Computed values

[r2SCAN+rVV10] CaPd3S4 (space group Pm-3n, no. 223), phosphorus substituting for sulfur, site fraction 1/16: calculated energy gap between occupied and unoccupied states = 0.000 eV